DFT results

Sn3La5Ca [Pnma]
functional: r2SCAN meta-GGA
formation energy: -0.71 eV per atom